Simulation summary

| Formula | Case | Theory | Remark | ETS − EIS, with the reactants adsorbed separately as the initial state [eV] |
|---|---|---|---|---|
| reaction Ru(Cp)* + H* → Ru* + CpH* on Al-terminated RuAl(100) | - | optB88-vdW//rev-vdW-DF2 | the same calculation in rev-vdW-DF2 missed its lab check; the saddle is only one stage's, and another may be higher; DFT didn't follow the whole path; the saddle is mainly another motion than the bond's breaking | 2.33 |
| the reaction MoO2Cl2* + Si* → MoO2Cl* + SiCl* on Mo(321) precovered with 5.4 Si per nm² | 1.11 nm² cell | r2SCAN+rVV10//rev-vdW-DF2 | the same calculation in rev-vdW-DF2 missed its lab check on clean surfaces' barriers; it may split as it lands; the barrier may be too low, as DFT didn't follow the whole path | 1.01 |
| Al(CH3CH(CH2)CH3)2(ads) + CuCl(ads) → Al(CH3CH(CH2)CH3)2Cl(ads) + Cu(ads) on θ-CuAl2(101) with mixed Al/Cu termination | - | RPBE//rev-vdW-DF2 | the saddle is only one stage's, and another may be higher; DFT didn't follow the whole path | 0.07 |
| reaction TiCp(NH)Cl3* + H* → TiCp(NH)Cl2* + HCl* on N/Ti-terminated TiN(100) | - | rev-vdW-DF2 | this method missed its lab check; a reactant or product has no intact minimum | 1.69 |
| the reaction Ni(acac)2* + H* → Ni(acac)* + Hacac* on Ni/Si-terminated NiSi(111) precovered with 2.6 H per nm² | 1.54 nm² cell, Hacac: acetylacetone (enol), acac: acetylacetonate | optB88-vdW//rev-vdW-DF2 | the same calculation in rev-vdW-DF2 missed its lab check on clean surfaces' barriers; the layer rearranges into a higher form than its reference, and a lower one may exist; the barrier may be far too high, as the path may not begin at the reactant's lowest pose; only an estimate, as no saddle converged | 1.60 |
| reaction Ru(cymene)(chd)* + O* → Ru(cymene)* + cyclo[CH(O)CH2CH2CHCHCH]* on Ru(0001) precovered with 7.5 O per nm² | 1.59 nm² cell, chd: 1,3-cyclohexadiene, cymene: p-cymene | optB88-vdW//rev-vdW-DF2 | the same calculation in rev-vdW-DF2 missed its lab check on clean surfaces' barriers; includes a transfer of charge that depends on the cell, and is probably overstated; the path may rise further; only an estimate, as no saddle converged | 1.43 |
| CHCHCHCHCCH2C* + O* → CHCCHCHCCH2C* + OH* on Ir(100) | - | r2SCAN+rVV10//rev-vdW-DF2 | the same calculation in rev-vdW-DF2 missed its lab check | 1.52 |
| the reaction acac* + H2O2* → Hacac* + OOH* on Co(0001) | Hacac: acetylacetone (enol), acac: acetylacetonate | r2SCAN+rVV10//rev-vdW-DF2 | the same calculation in rev-vdW-DF2 missed its lab check; its magnetic state may differ from rev-vdW-DF2's; only an estimate, as no saddle converged; a reactant or product has no intact minimum; further bonds break past the saddle | 0.73 |
| the reaction H2* + Br* → HBr* + H* on Si-terminated Mo5Si3(110) | - | optB88-vdW//rev-vdW-DF2 | the same calculation in rev-vdW-DF2 missed its lab check; DFT didn't follow the whole path | 1.55 |
| CHCHCCHCH* + O* → CHCHCCHC* + OH* on Rh(100) | - | RPBE//rev-vdW-DF2 | - | 0.80 |
| the reaction Ti(N(CH3)2)3(Cp)* + H* → Ti(N(CH3)2)2(Cp)* + HN(CH3)2* on Si-terminated TiSi(210) (axes b < c < a) | - | RPBE//rev-vdW-DF2 | only an estimate, as no saddle converged; further bonds break past the saddle | 2.15 |
| the reaction WBr5* + Si* → WBr4* + SiBr* on Si-terminated tetragonal WSi2(112) precovered with 14.5 Si per nm² | 1.24 nm² cell | rev-vdW-DF2 | this method missed its lab check on clean surfaces' barriers; it may split as it lands; the surface itself rearranges; the search may have missed a lower arrangement of the layer; only an estimate, as no saddle converged | 1.49 |